Task: estimate the PBEsol result for monoclinic Si10C9Br [#8] (close pair) (remark: doubtful: the cells may differ in a second way, such as a distortion that only some of them made, so their differences needn't come from the stated change).
Answer: pair interaction energy (negative = attractive) -0.980 eV

Task: estimate the SG4 result for the (110) facet of tetragonal Mo3Ta3C4 [#99] (4.4 Å film) (remark: doubtful: it includes the strain energy of another functional's geometry).
Answer: surface energy σ 2.05 J/m²

Q: What does WC give for the point defect Ge_Sb in a sheet of BiSbSeTe2 (1 in 7) (remark: doubtful)?
A: The total spin magnetic moment of the cell is 0.471 μB and the maximum local spin moment is 0.031 μB.

Q: What does r2SCAN give for the neutral point defect V_Ir in orthorhombic ordered W0.5Mo0.5Ru2Ir [#38] (32-atom cell)?
A: The electronic density of states near the Fermi level (within about 0.4 eV) is 0.735 states/eV per atom.

Task: estimate the r²SCAN+D3(BJ) result for a freestanding sheet of rhombohedral NbBSe [#166] (1 layer).
Answer: electronic density of states near the Fermi level (within about 0.2 eV) 0.215 states/eV per atom

Task: estimate the r²SCAN+SOC result for the point defect Nb_Ta in tetragonal ZnNiRhTa [#119] (1 in 8) (remark: doubtful: it includes the strain energy of another functional's geometry).
Answer: substitutional energy 0.13 eV

Q: What does LDA give for the (101) facet of tetragonal CuAu4 [#139] (11.3 Å film) (remark: doubtful: it includes the strain energy of another functional's geometry)?
A: The surface energy σ is 1.83 J/m².
When Cu0.2Au0.8 (alloy) is measured, the mean surface energy is 1.14 J/m² (1123 K).

Task: estimate the r²SCAN+D4 result for the point defect Si_N (next to 4 In) in tetragonal ordered In0.8Ga0.2N [#82] (1 in 15).
Answer: total spin magnetic moment of the cell 1.074 μB and maximum local spin moment 0.255 μB

Q: What does r2SCAN give for Ca2Ag4Sn3Ge [Amm2]?
A: The electronic density of states near the Fermi level (within about 0.4 eV) is 0.344 states/eV per atom and the enthalpy of mixing ΔH_mix from the I4/mmm end members CaAg2Ge2 and CaAg2Sn2 is 5.359 meV atom⁻¹.

Task: estimate the HSE06 result for the point defect Sn_Lu in M-fergusonite lutetium niobate (1 in 4).
Answer: substitutional energy 7.71 eV

Q: What does optB88-vdW give for the (010) surface of Hf2TiMoN2 [Amm2] (3.7 Å film)?
A: The work function is 3.96 eV.

Q: What does BEEF-vdW give for the (10-11) facet of rhombohedral Cu2Ir3 [#166] (6.9 Å film) (remark: doubtful: it includes the strain energy of another functional's geometry)?
A: The surface energy σ is 2.37 J/m².

Q: What does v2-sregTM give for FeSbSe [P21/c]?
A: The theoretical lowest direct bandgap is 0.698 eV.

Q: What does r2SCAN give for monoclinic SnGaInPt3La3 [#6]?
A: The formation energy is -1.13 eV/atom.

Q: What does r²SCAN+D3(BJ) give for the point defect Br_S (next to 3 Ta) in trigonal Sn3Ta2S2Se8 [#156] (1 in 6)?
A: The lattice parameter a is 3.681 angstrom, the c-axis lattice parameter is 30.99 angstrom, the average nearest-neighbor distance at the 3-coordinate dopant site is 2.876 angstrom and the volumetric strain based on volume per atom is 1.132 %.

Task: estimate the rSCAN result for the point defect Al_Pt in sudovikovite (platinum diselenide) (1 in 9) (remark: doubtful: it includes the strain energy of another functional's geometry).
Answer: substitutional energy -1.11 eV